Q: What does r2SCAN+rVV10 give for the (100) surface of LaYb3S6 (space group P21/m) (ending in S over YbS)?
A: The E_surf is 1.00 J/m^2.

Task: estimate the r²SCAN result for the (100) surface of Hf3N4 (space group C2/m) (ending in half a plane of Hf over N).
Answer: E_surf 1.92 J/m^2

Task: estimate the r²SCAN result for the (100) surface of Mn3O(PO4)3 (space group P21/m) (ending in O over MnO2).
Answer: E_surf 0.50 J/m^2

Task: estimate the r²SCAN result for the (112) surface of Pt5InSi (space group P4/mmm) (ending in 2 Pt over PtInSi).
Answer: E_surf 1.64 J/m^2

Q: What does r²SCAN give for the (100) face of LuAP (LuAP) (outermost layer 2 O, subsurface Lu)?
A: The E_surf is 1.77 J/m^2.

Q: What does r²SCAN give for Ba₃Sc₄O₉(0001) surface (space group No. 166) (outermost layer Sc, subsurface 3 O)?
A: The E_surf is 1.59 J/m^2.

Q: What does r²SCAN give for strontium dicarbide-II(11-1) surface (outermost layer Sr, subsurface C)?
A: The E_surf is 0.99 J/m^2.

Task: estimate the r²SCAN result for the (010) face of Ag₃(NO₃)₂(N₃) (space group No. 36) (outermost layer N, subsurface NO₄).
Answer: E_surf 0.24 J/m^2